First-principles data

## CoCrO4 (Cmcm), (110) surface, 8.9 Å film
r2SCAN results
electron affinity χ: 4.52 eV